Compound, Space group, Theory, Remark, ΔHf [eV per atom], experimental value
Ta2Cr2MoFe, C2/m, r2SCAN, doubtful, 0.1, -
HgGa₂Se₂, C2/m, TM, doubtful: it includes the strain energy of another functional's geometry, -0.4, -
Cd3Hg2S3Se2, C2, HSE06, -, -0.6, -
TaRhNiZn, I-4m2, r²SCAN-L, doubtful: it includes the strain energy of another functional's geometry, -0.4, -
CdGaSbSe, R3m, r2SCAN, -, -0.5, -
Ti₂HgCl₄, C2/m, MACE-MPA-0+D3(BJ) (machine-learned potential), -, -1.4, -
quaternary Heusler CrFeCoGe, -, OFR2, doubtful: it includes the strain energy of another functional's geometry, -0.1, -
MnPd₃Pt₂, C2, PBEsol, not the ground state, -0.2, -
Ni₆Cu₇Al, Amm2, PBEsol, -, 0.0, -
C-type lanthanum sesquioxide, -, r2SCAN, -, -3.7, La2O3 (P-3m1): formation enthalpy = -1794.1 kJ/mol (298 K)
Ca₆HfSe₈, Fm-3m, LAK, doubtful: it includes the strain energy of another functional's geometry, -2.1, -
Rb2CaBr4, C2/m, LDA, doubtful: it includes the strain energy of another functional's geometry, -2.1, -
MoNi₂Si₃, R3m, PBEsol, -, -0.3, -
FeCo₂Ni₂, I4mm, HSE06, doubtful: it includes the strain energy of another functional's geometry, 0.0, -
CuCdGaS3, Cm, LDA, doubtful: it includes the strain energy of another functional's geometry, -0.6, -
ordered Si₀.₂₅Ge₀.₇₅S, Cm, LDA, doubtful: it includes the strain energy of another functional's geometry, -0.3, -
ordered Hf₀.₅Ti₀.₅Ni, P2₁/m, r²SCAN+rVV10, -, -0.5, -
Au8Ga2Sb, C2/m, r2SCAN, doubtful: it includes the strain energy of another functional's geometry, 0.0, -
Pb₅STe₃Se, Imm2, BLYP, -, -0.5, -
ordered Sr₀.₅Ca₀.₅S₂, P4/nbm, SevenNet-l3i5 (machine-learned potential), -, -1.4, -
CsNaCuP, P21/m, MACE-MPA-0 (machine-learned potential), -, -0.3, -
Y4N2STe2, C2/m, r2SCAN, -, -2.0, -
LaY₅P₆, C2/m, PBEsol, -, -1.7, -
CoIn4, Pm-3m, HSE06, -, 0.1, -